{"formula": "Ni7CdC32O32", "sg": "R3, rhombohedral", "xc": "r2SCAN+rVV10", "density [g/cm³]": 1.99, "energy above competing phases [meV/atom]": 454, "cohesive energy [eV/atom]": 5.78}
{"formula": "Ba2SrWO6", "sg": "C2/m", "xc": "r2SCAN meta-GGA", "net moment [μB per atom]": 0.0}
{"formula": "HfZrW4", "sg": "F-43m", "xc": "r2SCAN meta-GGA", "bulk modulus [GPa]": 227}
{"formula": "Li3NdP2", "sg": "P-3m1", "case": "(0001) surface", "xc": "the study of adsorption in HSE06+D4 (starting from r2SCAN's structures)", "adsorption energy of CO by HSE06+D4 [eV]": -0.39}
{"formula": "V-Cu compound VCu2", "sg": "I4/mmm, tetragonal", "xc": "r2SCAN meta-GGA", "energy of formation [eV per atom]": 0.1}
{"formula": "Ni3Fe4P6O24", "sg": "P-1, triclinic", "xc": "r2SCAN+U", "energy of formation [eV per atom]": -2.1}
{"formula": "lutetium zirconium nitride LuZr2N3", "sg": "P-3m1, trigonal", "xc": "r2SCAN meta-GGA", "shear modulus [GPa]": 164, "Young's modulus [GPa]": 400}
{"formula": "palladium chromium tungsten oxide PdCrW2O8", "sg": "Cmmm, orthorhombic", "xc": "r2SCAN meta-GGA", "density [g/cm³]": 8.14, "energy above competing phases [meV/atom]": 180, "cohesive energy [eV/atom]": 5.78, "states at Fermi level [per eV per atom]": 0.06}
{"formula": "manganese zinc carbide Mn3ZnC", "sg": "Pm-3m, cubic", "xc": "r2SCAN meta-GGA", "density [g/cm³]": 6.43, "energy above competing phases [meV/atom]": -26, "cohesive energy [eV/atom]": 3.87, "states at Fermi level [per eV per atom]": 0.38}
{"formula": "ordered Hf0.5Zr0.5TiAs", "sg": "I4mm, tetragonal", "xc": "RPA on RPBE's orbitals, for r2SCAN's lowest face", "surface energy by the RPA [J/m²]": 1.90}
{"formula": "lanthanum nickel telluride La2Ni2Te", "sg": "P-6m2, hexagonal", "xc": "r2SCAN+rVV10", "shear modulus [GPa]": 17, "Young's modulus [GPa]": 47}
{"formula": "AuAg2SbS4", "sg": "I-42m, tetragonal", "xc": "HSE06 hybrid DFT", "energy of formation [eV per atom]": -0.1}
{"formula": "A15 V3Ge", "case": "no spin", "xc": "r2SCAN meta-GGA", "energy of formation [eV per atom]": -0.4, "measured": "V3Ge (cubic, Pm-3n): formation enthalpy = -0.3659 eV/atom (298 K)"}
{"formula": "wurtzite-derived zinc silicon nitride", "xc": "DD-RSH-CAM with spin-orbit coupling", "theoretical band gap [eV]": 5.6}
{"formula": "B2C18O4F12", "sg": "P2_1/c, monoclinic", "xc": "r2SCAN+rVV10", "density [g/cm³]": 2.25, "energy above competing phases [meV/atom]": 224, "cohesive energy [eV/atom]": 5.92}
{"formula": "magnesium metasilicate orthopyroxene", "case": "(021) surface", "xc": "r2SCAN meta-GGA", "surface energy [J/m²]": 1.1}
{"formula": "Mg-Pd-Ga compound Mg4PdGa", "sg": "F-43m, cubic", "xc": "r2SCAN meta-GGA", "volume [Å³ per atom]": 19}
{"formula": "PtC4O2N2H10Cl2", "sg": "P-1", "xc": "r2SCAN+rVV10", "shear modulus [GPa]": 9, "Young's modulus [GPa]": 22}
{"formula": "Zr-Ti-Ga compound Zr3Ti2Ga3", "sg": "P6_3/mcm, hexagonal", "case": "(10-12) surface", "xc": "r2SCAN meta-GGA", "surface energy [J/m²]": 1.9}
{"formula": "SnHgCu2Te3S", "sg": "Cm, monoclinic", "xc": "HSE06 hybrid DFT", "theoretical band gap [eV]": 0.4}
{"formula": "Ag2MgGeTe4", "sg": "I-4", "case": "neutral Te vacancy", "xc": "r2SCAN+rVV10", "change of the net moment by a vacancy [μB]": 0.00}
{"formula": "titanium germanide Ti3Ge", "sg": "I-4, tetragonal", "case": "(101) surface", "xc": "r2SCAN+rVV10", "surface energy [J/m²]": 2.1}
{"formula": "LiMgAlSe3", "sg": "Cc", "case": "(010) surface", "xc": "r2SCAN meta-GGA", "ionization potential [eV]": 6.3}
{"formula": "Al15Cu16AsSe16S16", "sg": "C2, monoclinic", "xc": "r2SCANh", "energy of formation [eV per atom]": -0.9}